RbNa2NpO5 (Immm); r²SCAN; average Rb Bader charge: 0.87 e; average Na Bader charge: 0.89 e; average Np Bader charge: 2.88 e; average O Bader charge: -1.10 e